Q: What does DFT-PBEsol give for Pt6Cd3Ag (No. 6)?
A: The average distance between Ag and its 12 nearest neighbours is 2.835 Å and the average distance between Cd and its 12 nearest neighbours is 2.832 Å.

Q: What does DFT-r2SCAN give for Ti3Ag5 (No. 38)?
A: The average distance between Ag and its 12 nearest neighbours is 2.895 Å.